Relaxed structures from a DFT study of Si on Hf's site near the interface of monoclinic HfO2(001) on amorphous SiO2

They can include metastable forms and reference structures, such as a clean host or a free molecule. Learned potentials proposed many of the starting structures, and made any amorphous part.

A periodic cell (Hf49O178Si40, charge +2), relaxed in r2SCAN:
267
Lattice="11.4649 0 0 0.1224 11.5557 0 0 0 26.6217" pbc="T T T"
O 0.512 4.073 0.024
O 10.461 1.828 0.063
O 2.895 8.635 0.06
O 7.931 8.834 0.116
O 3.418 11.299 0.082
O 6.102 4.142 0.303
O 1.212 6.727 0.26
O 2.757 2.273 0.483
O 0.592 9.291 0.496
O 7.423 0.243 0.61
O 9.635 5.293 0.567
Hf 5.653 11.38 0.645
O 5.506 6.977 0.704
Hf 3.594 6.775 0.873
Hf 9.99 9.009 0.963
Hf 0.759 2.221 1.157
Hf 7.713 4.505 1.229
Hf 4.681 3.163 1.348
Hf 9.097 0.787 1.362
Hf 2.387 10.069 1.522
Hf 0.118 5.576 1.578
Hf 6.814 7.99 1.671
O 1.166 0.287 1.765
O 8.28 2.705 1.806
O 3.571 4.912 1.753
O 5.8 9.702 1.883
O 10.673 7.382 2.075
O 5.446 1.44 2.353
O 10.094 10.693 2.392
O 0.877 3.751 2.493
O 7.722 6.158 2.489
O 3.226 8.318 2.549
O 10.781 1.724 2.687
O 8.597 8.658 2.704
O 6.247 4.026 2.833
O 3.813 10.931 2.782
O 1.581 6.214 2.974
O 3.494 2.808 3.18
O 10.284 5.1 3.219
O 8.114 0.575 3.264
O 1.187 9.694 3.282
O 5.837 7.551 3.488
Hf 0.187 -0.001 3.6
Hf 7.121 2.307 3.674
Hf 2.624 4.571 3.663
Hf 9.463 6.954 3.704
Hf 4.774 9.3 3.732
Hf 3.968 1.026 3.994
Hf 8.589 10.311 4.049
Hf 10.808 3.317 4.053
Hf 1.671 7.926 4.127
Hf 6.268 5.676 4.191
O 1.919 0.746 4.387
O 6.609 10.029 4.433
O 8.846 3.05 4.521
O 4.24 5.397 4.521
O 11.164 7.447 4.733
O 5.841 1.301 5.017
O 1.27 3.549 5.014
O 10.515 10.504 5.024
O 8.207 5.915 5.131
O 3.52 8.155 5.148
O 11.125 1.417 5.289
O 8.87 8.412 5.33
O 4.349 10.658 5.344
O 6.613 3.776 5.401
O 1.871 5.786 5.698
O 3.571 2.045 5.864
O 10.658 4.325 5.929
O 8.277 11.312 5.902
O 1.298 8.896 5.989
O 5.934 6.588 6.075
Hf 1.587 1.67 6.235
Hf 10.755 8.844 6.215
Hf 6.266 10.958 6.29
Hf 8.497 4.089 6.36
Si 0.803 4.653 6.374
Hf 3.873 6.325 6.459
Hf 9.864 0.483 6.706
Hf 5.304 2.73 6.698
Hf 3.107 9.615 6.745
Hf 7.672 7.332 6.775
O 2.138 11.409 7.017
O 9.01 2.29 7.145
O 4.41 4.51 7.145
O 6.783 9.147 7.112
O 1.443 3.526 7.483
O 6.237 1.068 7.645
O 10.877 10.368 7.63
O 0.173 5.71 7.678
O 4.09 8.03 7.728
O 8.62 5.687 7.774
O 0.163 1.313 7.926
O 9.634 8.141 7.93
O 4.803 10.546 7.916
O 7.046 3.66 8.001
O 2.75 6.005 8.214
O 8.829 0.129 8.517
O 4.23 2.412 8.485
O 2.032 9.293 8.532
O 11.057 4.791 8.673
O 6.72 7.057 8.697
Hf 7.912 1.918 8.923
Hf 5.688 8.834 8.95
Hf 1.122 11.115 8.874
Hf 3.412 4.263 9.018
Hf 10.171 6.59 9.217
Hf 4.723 0.618 9.279
Hf 0.19 2.865 9.346
Hf 9.416 9.886 9.351
Hf 7.11 5.225 9.475
Hf 2.538 7.575 9.518
O 2.727 0.254 9.657
O 7.447 9.539 9.707
O 9.667 2.494 9.841
O 5.135 4.875 9.918
O 0.535 7.129 9.938
O 6.606 0.872 10.25
O 2.033 3.187 10.185
O 11.289 10.157 10.193
O 8.974 5.417 10.44
O 4.464 7.761 10.41
O 0.474 1.035 10.52
O 5.175 10.248 10.511
O 7.372 3.312 10.558
O 2.877 5.597 10.738
O 9.689 7.968 10.726
O 4.331 1.673 11.04
O 8.999 10.99 11.098
O 11.279 3.899 11.221
O 2.132 8.856 11.179
Hf 2.345 1.217 11.517
Hf 9.244 3.619 11.63
O 6.731 6.126 11.553
Hf 7.089 10.479 11.599
Hf 4.724 5.915 11.728
Hf 10.657 0.001 11.836
Hf 6.144 2.209 11.819
Hf 0.153 8.262 11.759
Hf 3.906 9.469 11.931
Hf 1.556 4.609 12.069
O 3.072 11.163 12.328
Hf 8.407 7.046 12.443
O 7.547 8.787 12.377
O 5.028 3.87 12.539
O 1.483 6.874 12.618
O 10.987 9.848 12.699
O 9.658 1.681 12.789
O 2.559 2.906 12.806
O 7.245 0.674 12.868
O 4.035 7.688 13.019
O 0.732 0.66 13.121
O 7.624 3.077 13.066
O 9.363 4.941 13.108
O 5.489 10.513 13.084
O 10.496 7.071 13.168
O 3.298 5.384 13.358
O 4.791 1.59 13.581
Si 3.996 3.096 13.57
Si 2.735 6.885 13.649
Si 8.27 1.71 13.668
O 0.47 4.773 13.674
Si 10.591 5.591 13.971
Si 5.051 0.047 14.25
O 1.609 9.836 14.259
O 8.103 6.949 14.393
Si 0.863 11.315 14.467
O 10.81 11.066 15.031
O 3.83 3.429 15.095
O 2.317 7.436 15.107
O 3.942 11.02 15.071
O 8.224 1.676 15.284
O 6.161 0.258 15.382
O 8.962 9.164 15.539
O 10.407 5.409 15.563
Si 1.61 8.831 15.557
O 1.562 0.452 15.694
Si 8.255 7.709 15.803
O 11.519 8.678 15.944
Si 10.355 9.827 15.999
Si 6.9 1.396 16.25
Si 2.929 11.155 16.315
O 6.005 2.752 16.408
O 6.785 7.86 16.421
Si 4.602 3.584 16.502
O 4.768 5.175 16.712
O 2.436 9.643 16.7
O 9.087 6.967 17.004
Si 10.289 5.892 17.108
O 10.246 10.398 17.486
O 3.472 0.366 17.551
O 3.57 3.009 17.589
O 0.214 6.581 17.562
O 7.199 0.797 17.715
O 4.59 7.717 17.654
Si 6.097 8.329 17.792
Si 4.238 6.147 17.908
O 6.334 9.916 17.853
O 2.666 5.978 18.139
O 10.034 4.736 18.254
Si 3.111 1.705 18.41
O 1.532 1.683 18.716
Si 7.04 11.084 18.724
Si 1.252 6.38 18.782
Si 10.08 10.605 19.07
O 5.061 5.635 19.202
O 6.681 7.711 19.189
O 8.482 10.693 19.37
O 10.756 0.384 19.487
O 1.394 7.742 19.621
O 3.997 1.716 19.74
Si 10.746 4.405 19.713
O 0.686 5.211 19.743
Si 0.41 1.476 19.874
O 10.774 9.377 19.875
O 5.95 11.354 19.883
O 11.058 2.854 19.99
Si 6.186 6.428 20.04
O 7.436 5.469 20.343
Si 0.75 8.93 20.477
O 1.827 10.151 20.468
Si 4.839 0.756 20.719
O 9.839 4.865 20.978
O 1.204 1.021 21.24
O 5.879 1.667 21.546
O 5.475 6.798 21.463
Si 8.362 5.002 21.58
Si 2.207 11.246 21.613
O 3.817 11.533 21.602
O 5.243 4.16 21.956
O 0.548 8.478 22.031
O 7.775 3.578 22.158
Si 6.275 2.979 22.369
Si 5.038 5.664 22.528
O 8.311 6.152 22.753
O 1.708 10.598 23.048
O 3.537 5.777 23.057
Si 0.747 9.307 23.399
O 6.064 2.486 23.915
O 5.975 5.788 23.851
Si 7.367 6.553 24.017
O 10.775 9.762 23.978
O 10.108 0.665 24.301
O 1.671 4.702 24.335
O 7.097 8.12 24.278
O 11.226 2.964 24.378
Si 3.198 5.149 24.511
O 8.265 10.379 24.496
O 3.523 1.39 24.561
O 1.325 8.35 24.582
O 10.658 5.471 24.76
Si 9.796 10.732 24.788
Si 4.791 2.408 24.875
O 4.086 3.851 24.939
Si 0.303 4.343 25.031
Si 11.066 1.591 25.16
Si 7.26 9.38 25.286
O 8.094 5.988 25.375
O 1.101 1.056 25.659
O 3.449 6.207 25.658
O 5.923 10.163 25.712
Si 9.651 6.179 25.795
Si 2.74 1.064 25.942
O 10.133 7.678 26.047
Si 1.39 8.192 26.177
O 5.188 1.799 26.357
O 9.957 10.752 26.418

A periodic cell (Hf49O178Si40, charge +2), relaxed in r2SCAN:
267
Lattice="11.4649 0 0 0.1224 11.5557 0 0 0 26.6217" pbc="T T T"
O 10.464 1.819 0.1
O 0.512 4.066 0.065
O 2.874 8.637 0.055
O 7.926 8.824 0.113
O 3.42 11.308 0.084
O 1.188 6.724 0.235
O 6.143 4.146 0.316
O 2.764 2.282 0.504
O 9.622 5.284 0.523
O 0.576 9.29 0.492
O 7.419 0.234 0.63
O 5.489 7.012 0.676
Hf 5.648 11.364 0.665
Hf 3.586 6.8 0.865
Hf 9.981 8.997 0.952
Hf 0.758 2.208 1.202
Hf 7.751 4.492 1.25
Hf 4.718 3.158 1.347
Hf 9.094 0.77 1.383
Hf 2.379 10.072 1.523
Hf 0.106 5.576 1.573
Hf 6.817 7.974 1.666
O 1.158 0.287 1.766
O 8.283 2.682 1.837
O 3.615 4.923 1.753
O 5.831 9.696 1.902
O 10.614 7.339 2.009
O 5.468 1.439 2.363
O 10.1 10.675 2.396
O 7.711 6.155 2.473
O 3.244 8.325 2.549
O 0.895 3.736 2.581
O 10.784 1.734 2.725
O 8.593 8.649 2.727
O 3.845 10.931 2.756
O 6.253 4.012 2.851
O 1.598 6.229 2.915
O 3.501 2.802 3.175
O 10.246 5.075 3.166
O 8.126 0.548 3.291
O 1.199 9.697 3.25
O 5.82 7.527 3.474
Hf 2.665 4.603 3.591
Hf 0.274 11.517 3.612
Hf 7.129 2.284 3.68
Hf 9.454 6.949 3.699
Hf 4.789 9.292 3.735
Hf 3.985 1.012 3.978
Hf 10.8 3.355 4.105
Hf 1.689 7.928 4.129
Hf 8.629 10.28 4.087
Hf 6.257 5.677 4.203
O 1.929 0.664 4.379
O 8.866 3.036 4.543
O 6.627 9.988 4.463
O 4.218 5.373 4.556
O 11.163 7.575 4.568
O 5.844 1.278 5.015
O 1.395 3.464 5.023
O 10.514 10.509 5.045
O 8.165 5.91 5.11
O 3.561 8.138 5.163
O 11.139 1.43 5.309
O 4.348 10.647 5.341
O 6.613 3.747 5.409
O 8.904 8.371 5.388
O 1.756 5.951 5.676
O 10.619 4.594 5.831
O 3.584 1.996 5.863
O 1.325 8.959 5.933
O 8.263 11.317 5.922
O 5.901 6.573 6.083
Hf 1.615 1.54 6.191
Hf 10.814 8.645 6.33
Hf 6.254 10.934 6.288
Hf 8.479 4.079 6.354
O 1.389 3.689 6.485
Hf 3.802 6.289 6.455
Hf 9.868 0.426 6.69
Hf 5.298 2.711 6.697
Si 0.447 5.277 6.697
Hf 3.108 9.568 6.75
Hf 7.656 7.326 6.782
O 2.156 11.352 7.045
O 6.739 9.122 7.114
O 9.066 2.298 7.167
O 4.418 4.503 7.177
O 11.309 6.779 7.183
O 10.895 10.335 7.631
O 6.228 1.054 7.651
O 8.638 5.659 7.747
O 4.03 7.945 7.78
O 0.285 1.403 7.935
O 4.793 10.512 7.926
O 7.056 3.638 8.001
O 9.445 8.189 8.046
O 2.614 5.885 8.199
O 11.474 4.645 8.292
O 8.844 0.111 8.514
O 4.213 2.395 8.473
O 2.009 9.258 8.534
O 6.716 7.035 8.7
Hf 7.91 1.889 8.915
Hf 1.12 11.105 8.883
Hf 5.695 8.813 8.962
Hf 3.516 4.264 9.082
Hf 10.29 6.524 9.074
Hf 4.719 0.596 9.279
Hf 0.081 2.899 9.403
Hf 9.406 9.852 9.365
Hf 7.187 5.221 9.456
Hf 2.557 7.538 9.502
O 2.732 0.228 9.666
O 7.423 9.543 9.732
O 9.639 2.414 9.917
O 2.009 3.196 10.042
O 5.207 4.883 9.952
O 0.586 7.014 9.951
O 11.288 10.133 10.199
O 6.598 0.864 10.254
O 9.092 5.298 10.297
O 4.49 7.745 10.426
O 0.47 1.009 10.532
O 5.159 10.248 10.515
O 7.371 3.305 10.56
O 9.739 7.896 10.711
O 2.957 5.584 10.759
O 4.323 1.707 11.014
O 2.141 8.829 11.149
O 8.993 10.981 11.127
O 11.284 3.91 11.231
Hf 2.337 1.222 11.497
O 6.825 6.118 11.541
Hf 9.219 3.619 11.646
Hf 7.08 10.491 11.61
Hf 4.788 5.937 11.748
Hf 0.152 8.244 11.734
Hf 6.138 2.215 11.817
Hf 10.777 11.544 11.848
Hf 3.891 9.475 11.925
Hf 1.553 4.661 12.062
O 3.057 11.172 12.316
O 7.56 8.807 12.398
O 5.048 3.889 12.548
Hf 8.448 7.086 12.454
O 1.511 6.862 12.605
O 2.56 2.948 12.745
O 11.008 9.826 12.694
O 9.657 1.683 12.808
O 7.231 0.693 12.874
O 4.053 7.699 13.026
O 0.731 0.674 13.129
O 7.629 3.091 13.07
O 9.375 4.985 13.077
O 5.472 10.528 13.083
O 10.528 7.097 13.205
O 3.325 5.39 13.374
O 4.768 1.607 13.557
Si 3.981 3.126 13.552
Si 8.265 1.717 13.677
O 0.479 4.788 13.677
Si 2.755 6.89 13.653
Si 10.599 5.606 13.976
Si 5.029 0.07 14.241
O 1.612 9.855 14.264
O 8.117 6.962 14.397
Si 0.858 11.33 14.473
O 10.797 11.072 15.014
O 3.785 3.404 15.086
O 2.313 7.45 15.1
O 3.918 11.057 15.064
O 8.208 1.69 15.292
O 6.14 0.281 15.373
O 10.392 5.396 15.56
Si 1.611 8.846 15.557
O 8.959 9.175 15.552
O 1.537 0.46 15.717
Si 8.255 7.717 15.81
O 11.522 8.698 15.952
Si 10.353 9.842 16
Si 6.876 1.414 16.248
Si 2.919 11.171 16.321
O 5.98 2.771 16.395
O 6.782 7.861 16.419
Si 4.57 3.591 16.485
O 4.726 5.187 16.668
O 2.444 9.653 16.701
O 9.084 6.968 17.007
Si 10.281 5.888 17.105
O 10.248 10.429 17.481
O 3.468 0.381 17.555
O 3.554 3.025 17.591
O 0.206 6.581 17.55
O 4.578 7.724 17.634
O 7.169 0.813 17.713
Si 6.085 8.334 17.785
O 6.325 9.921 17.843
Si 4.222 6.154 17.879
O 2.653 5.992 18.131
O 10.03 4.732 18.248
Si 3.104 1.718 18.415
O 1.526 1.691 18.722
Si 7.024 11.093 18.715
Si 1.24 6.392 18.775
Si 10.07 10.624 19.066
O 5.058 5.623 19.157
O 6.659 7.714 19.184
O 8.47 10.708 19.356
O 10.743 0.401 19.493
O 1.377 7.757 19.609
O 3.996 1.731 19.742
Si 10.74 4.413 19.71
O 0.677 5.225 19.739
Si 0.403 1.487 19.88
O 10.761 9.392 19.866
O 5.933 11.353 19.876
O 11.056 2.866 19.997
Si 6.165 6.417 20.017
O 7.414 5.457 20.318
Si 0.737 8.944 20.47
O 1.816 10.164 20.462
Si 4.833 0.763 20.717
O 9.825 4.879 20.964
O 1.197 1.031 21.244
O 5.436 6.777 21.434
O 5.885 1.662 21.54
Si 8.346 5.012 21.559
Si 2.199 11.255 21.612
O 3.809 11.543 21.599
O 5.231 4.146 21.957
O 0.533 8.492 22.022
O 7.768 3.59 22.154
Si 6.275 2.975 22.368
Si 5.021 5.653 22.518
O 8.292 6.184 22.707
O 1.701 10.605 23.044
O 3.524 5.752 23.063
Si 0.733 9.318 23.393
O 5.971 5.803 23.827
O 6.07 2.474 23.912
Si 7.361 6.574 23.985
O 10.764 9.779 23.97
O 10.101 0.676 24.323
O 7.081 8.136 24.263
O 11.198 2.971 24.419
O 1.698 4.632 24.373
Si 3.211 5.131 24.527
O 8.254 10.388 24.503
O 3.524 1.409 24.577
O 1.314 8.361 24.573
O 10.702 5.489 24.761
Si 9.786 10.739 24.794
Si 4.807 2.405 24.887
O 4.131 3.862 24.97
Si 0.312 4.335 25.064
Si 11.06 1.592 25.193
O 8.11 6.001 25.318
Si 7.251 9.382 25.287
O 1.101 1.067 25.676
O 3.437 6.21 25.658
O 5.916 10.159 25.726
Si 9.656 6.19 25.763
Si 2.74 1.079 25.958
O 10.126 7.696 26.009
Si 1.366 8.193 26.167
O 5.207 1.798 26.368
O 9.947 10.751 26.423

A periodic cell (Hf49O178Si40, charge +2), relaxed in r2SCAN:
267
Lattice="11.4649 0 0 0.1224 11.5557 0 0 0 26.6217" pbc="T T T"
O 2.916 8.71 0.017
O 10.489 1.869 0.101
O 0.539 4.133 0.058
O 7.966 8.868 0.138
O 3.449 11.372 0.068
O 6.192 4.168 0.28
O 1.259 6.782 0.287
O 2.785 2.344 0.456
O 0.617 9.342 0.507
O 7.458 0.266 0.629
O 9.67 5.338 0.572
O 5.572 7.06 0.643
Hf 5.691 11.407 0.658
Hf 3.661 6.881 0.798
Hf 10.015 9.06 0.98
Hf 0.784 2.278 1.188
Hf 7.776 4.534 1.245
Hf 4.763 3.175 1.287
Hf 9.126 0.82 1.394
Hf 2.412 10.167 1.488
O 3.668 4.978 1.65
Hf 0.144 5.637 1.603
Hf 6.86 8.022 1.694
O 1.192 0.375 1.767
O 8.3 2.727 1.826
O 5.838 9.731 1.902
O 10.673 7.412 2.054
O 5.509 1.48 2.335
O 10.131 10.737 2.401
O 0.918 3.798 2.538
O 7.752 6.19 2.502
O 3.251 8.403 2.503
O 10.804 1.813 2.748
O 6.264 4.062 2.827
O 8.626 8.695 2.752
O 3.853 10.988 2.772
O 1.632 6.279 2.992
O 3.536 2.82 3.095
O 1.227 9.829 3.234
O 8.147 0.595 3.301
O 10.327 5.154 3.265
Hf 2.748 4.622 3.448
O 5.822 7.543 3.473
Hf 0.19 0.092 3.651
Hf 7.128 2.317 3.679
Hf 9.484 7 3.735
Hf 4.809 9.329 3.727
Hf 3.97 1.065 4.001
Hf 1.686 8.083 4.03
Hf 8.671 10.341 4.113
Hf 10.827 3.406 4.16
Hf 6.298 5.686 4.195
O 1.927 0.865 4.412
O 8.864 3.108 4.514
O 4.201 5.434 4.548
O 6.647 9.999 4.455
O 11.237 7.545 4.599
O 5.841 1.3 5.014
O 1.459 3.867 5.031
O 10.553 10.631 5.037
O 8.193 5.935 5.136
O 3.516 8.12 5.135
O 4.348 10.653 5.333
O 11.199 1.563 5.361
O 6.587 3.769 5.39
O 8.995 8.375 5.425
O 1.507 5.166 5.765
O 3.576 2.089 5.853
O 1.339 8.96 5.908
O 8.267 11.299 5.937
O 10.582 4.301 6.089
O 5.936 6.566 6.097
Hf 1.611 1.718 6.338
Hf 6.272 10.926 6.299
Hf 8.448 4.032 6.401
Hf 10.89 8.486 6.41
Hf 3.959 6.316 6.463
Hf 9.915 0.394 6.72
Hf 5.302 2.712 6.724
Hf 3.107 9.612 6.747
Hf 7.706 7.329 6.825
O 2.155 11.434 7.038
O 8.959 2.215 7.132
Si 0.318 4.92 7.095
O 6.745 9.109 7.113
O 4.41 4.508 7.173
O 11.374 6.595 7.221
O 1.346 3.499 7.592
O 10.869 10.219 7.628
O 6.188 1.032 7.655
O 4.061 7.982 7.733
O 8.563 5.62 7.788
O 4.778 10.503 7.922
O 0.117 1.23 7.971
O 7.001 3.594 8.005
O 2.567 5.965 8.085
O 9.426 8.111 8.054
O 8.836 0.06 8.511
O 4.141 2.374 8.469
O 1.983 9.241 8.484
O 11.052 4.674 8.627
O 6.674 7.016 8.702
Hf 7.895 1.84 8.924
Hf 1.082 11.057 8.898
Hf 3.308 4.231 8.984
Hf 5.662 8.796 8.966
Hf 10.183 6.499 9.173
Hf 4.673 0.583 9.286
Hf 0.126 2.823 9.403
Hf 9.38 9.816 9.372
Hf 7.07 5.181 9.48
Hf 2.491 7.528 9.492
O 2.69 0.186 9.682
O 7.399 9.511 9.723
O 9.613 2.397 9.888
O 5.067 4.843 9.878
O 0.515 7.063 9.937
O 6.568 0.818 10.246
O 1.996 3.145 10.228
O 11.254 10.1 10.212
O 8.946 5.355 10.429
O 4.423 7.709 10.391
O 7.321 3.267 10.549
O 5.13 10.208 10.517
O 0.445 0.964 10.554
O 2.816 5.573 10.672
O 9.677 7.898 10.752
O 4.295 1.624 11.042
O 2.1 8.825 11.132
O 8.963 10.938 11.127
O 11.236 3.845 11.253
Hf 2.304 1.176 11.541
O 6.694 6.074 11.529
Hf 9.194 3.583 11.633
Hf 7.052 10.435 11.616
Hf 4.686 5.879 11.681
Hf 6.11 2.164 11.813
Hf 0.109 8.222 11.751
Hf 3.858 9.439 11.925
Hf 10.74 11.512 11.861
Hf 1.527 4.57 12.062
Hf 8.391 6.999 12.424
O 7.503 8.728 12.369
O 3.038 11.125 12.357
O 4.994 3.83 12.511
O 1.457 6.846 12.597
O 10.972 9.803 12.719
O 9.627 1.638 12.805
O 2.527 2.87 12.822
O 7.208 0.639 12.876
O 4.005 7.661 13.002
O 0.706 0.634 13.138
O 7.589 3.04 13.061
O 9.338 4.902 13.115
O 5.457 10.479 13.091
O 10.472 7.034 13.178
O 3.268 5.356 13.31
O 4.757 1.558 13.588
Si 3.974 3.068 13.561
Si 2.708 6.855 13.627
Si 8.237 1.675 13.67
O 0.453 4.746 13.672
Si 10.569 5.555 13.973
Si 5.025 0.015 14.257
O 1.596 9.81 14.267
O 8.084 6.912 14.381
Si 0.847 11.286 14.479
O 10.793 11.039 15.039
O 3.835 3.447 15.076
O 2.294 7.399 15.091
O 3.925 10.985 15.089
O 8.2 1.652 15.286
O 6.135 0.238 15.389
O 8.947 9.135 15.518
O 10.397 5.375 15.566
Si 1.592 8.794 15.554
O 1.544 0.418 15.712
Si 8.24 7.68 15.784
O 11.501 8.644 15.938
Si 10.336 9.791 15.994
Si 6.879 1.378 16.25
Si 2.909 11.114 16.329
O 5.989 2.736 16.409
O 6.773 7.848 16.405
Si 4.591 3.574 16.493
O 4.764 5.159 16.727
O 2.416 9.6 16.706
O 9.073 6.946 16.992
Si 10.277 5.873 17.105
O 10.219 10.352 17.485
O 3.445 0.328 17.569
O 3.544 2.981 17.556
O 0.201 6.565 17.565
O 7.188 0.788 17.717
O 4.586 7.71 17.652
Si 6.094 8.323 17.777
O 6.325 9.91 17.843
Si 4.235 6.141 17.913
O 2.662 5.977 18.139
O 10.024 4.721 18.255
Si 3.092 1.688 18.397
O 1.516 1.682 18.709
Si 7.03 11.073 18.721
Si 1.244 6.365 18.78
Si 10.066 10.586 19.065
O 5.058 5.64 19.212
O 6.691 7.71 19.17
O 8.469 10.682 19.373
O 10.745 0.368 19.463
O 1.372 7.719 19.634
O 3.989 1.719 19.722
Si 10.745 4.39 19.706
O 0.695 5.177 19.729
Si 0.392 1.463 19.861
O 10.764 9.368 19.882
O 5.94 11.346 19.88
O 11.032 2.836 19.991
Si 6.197 6.434 20.03
O 7.448 5.476 20.332
Si 0.74 8.92 20.48
O 1.825 10.136 20.464
Si 4.833 0.763 20.702
O 9.856 4.878 20.974
O 1.188 1.008 21.226
O 5.876 1.683 21.519
O 5.501 6.819 21.458
Si 8.377 5.013 21.567
Si 2.204 11.243 21.599
O 3.812 11.544 21.59
O 5.275 4.183 21.948
O 0.536 8.486 22.04
O 7.798 3.58 22.136
Si 6.296 2.988 22.339
Si 5.068 5.685 22.521
O 8.325 6.163 22.74
O 3.559 5.773 23.037
O 1.719 10.604 23.042
Si 0.742 9.328 23.397
O 5.996 5.826 23.85
O 6.089 2.496 23.887
Si 7.398 6.578 24.013
O 10.781 9.815 23.974
O 10.111 0.718 24.326
O 7.137 8.146 24.288
O 11.218 3.02 24.42
O 1.72 4.684 24.364
O 3.538 1.449 24.546
Si 3.238 5.168 24.503
O 8.278 10.418 24.517
O 1.309 8.372 24.586
O 10.724 5.542 24.778
Si 9.809 10.778 24.8
Si 4.825 2.437 24.854
O 4.154 3.898 24.965
Si 0.337 4.386 25.061
Si 11.075 1.637 25.188
Si 7.288 9.402 25.302
O 8.144 6.019 25.361
O 3.477 6.275 25.609
O 1.117 1.099 25.652
O 5.948 10.177 25.735
Si 9.691 6.233 25.798
Si 2.752 1.131 25.927
O 10.166 7.734 26.05
Si 1.399 8.241 26.18
O 5.237 1.821 26.33
O 9.985 10.794 26.427
